Calculations on interstitial B in Ni3Cu (I4/mmm) with DFT (r2SCAN) yield a B–host binding energy for a single guest atom of -0.26 eV, an effective volume of one added boron atom of 8.4 Å³ and a M_tot(host cell + one B atom) − M_tot(host cell) of -1.81 μ_B.
With DFT-PBEsol, we obtain for the (211) surface plane of tetragonal Hf2Ge (#140) a surface energy σ of 2.14 J/m^2.
Calculations on Li3Mn(IO3)6 (P-1) with DFT (r2SCAN) yield a shear modulus of 18 GPa and a Young's modulus E of 45 GPa.
Calculations on a neutral Se vacancy in tetragonal La4ZnSe3 (#139) with r2SCAN+rVV10 yield a net moment change per monovacancy (ΔM_vac) of 0.00 μ_B.
With the study of doping limits (r2SCAN, against HSE06's band edges), we obtain for B3 beryllium sulfide an upper limit of the Fermi level under n-type doping, measured down from the CBM of 0.06 eV.
With r2SCAN+rVV10, we obtain for cubic Tl4Nb4O13 (#216) a largest site-resolved magnetic moment of 0.56 μ_B, a saturation magnetisation μ_0M_s of 0.08 T and a modulus of the electron spin polarization P(EF) of 12 %.
With DFT (r2SCAN), we obtain for cubic AcB6 (#221) a shear modulus of 157 GPa and a Young's modulus E of 364 GPa.
With DFT (r2SCAN), we obtain for the (02-21) surface of Hf2ZnAl3 (R-3m) a work function φ of 4.14 eV.
Calculations on Na3GdI6 (C2) with r2SCAN+U ΔSCF, scaled to measurement yield an estimated energy of the first Ce³⁺ 4f–5d absorption band of 3.20 eV.
With r2SCAN+rVV10, we obtain for rhombohedral CuSnAsTe (#160) a volume of 26.8 Å^3/atom.
With DD-RSH-CAM with spin-orbit coupling, we obtain for monoclinic Mg2ZnS3 (#9) a calculated energy band gap of 5.04 eV.
With hybrid DFT (HSE06), we obtain for tetragonal Rb8Na15AgSb8Se32 (#82) a volume of 32.7 Å^3/atom.
With DFT (r2SCAN), we obtain for the (20-21) surface plane of trigonal MgRhBi2 (#164) a surface energy σ of 0.73 J/m^2.
With DFT (r2SCAN), we obtain for Ca2Ru3O8 (C2/m) an incompressibility of 136 GPa.
With r2SCAN+rVV10, we obtain for tetragonal MgBeSn2As4 (#121) a ρ_calc of 4.84 g/cm³, an energy relative to the most stable decomposition products of 15 meV/atom and a cohesive energy (E_coh) of 3.42 eV per atom.
With DFT (r2SCAN), we obtain for Gd2Mo2O7 (Fd-3m) a formation enthalpy of -2.85 eV per atom.
Calculations on the (30-31) surface plane of ε-NiIn (#191) (no spin) with DFT (r2SCAN) yield a surface energy σ of 1.36 J/m^2.
With DFT (r2SCAN), we obtain for Zr2InN MAX phase (face: (0 0 1), rich: N) a surface energy of the most stable (001) termination in the N-rich limit of 1.17 J/m^2 and a Φ of the (001) surface (lowest-energy termination, N-rich limit) of 4.01 eV.
With GW (G₀W₀@r2SCAN), we obtain for triclinic LiVOF4 (#2) a calculated energy band gap of 3.63 eV.
With DFT (r2SCAN), we obtain for the (11-2) surface plane of monoclinic Fe2CoAl8 (#12) a surface energy σ of 1.54 J/m^2.
Calculations on NiAl7W12O48 (P1) with PBE0 (remark: the magnetic order is undecided) yield a largest site-resolved magnetic moment of 2.23 μ_B and a saturation magnetisation μ_0M_s of 0.03 T.
Calculations on triclinic TiNbSbO6 (#2) with DFT (r2SCAN) yield a shear modulus of 63 GPa and a Young's modulus E of 159 GPa.
Calculations on orthorhombic W2O3(PO4)2 (#62) with DFT (r2SCAN) yield a ρ_calc of 5.06 g/cm³, an energy relative to the most stable decomposition products of -36 meV/atom and a cohesive energy (E_coh) of 5.91 eV per atom.
Calculations on the (331) surface plane of cubic Ti6Ir7Ga16 (#225) with DFT (r2SCAN) yield a surface energy σ of 1.44 J/m^2.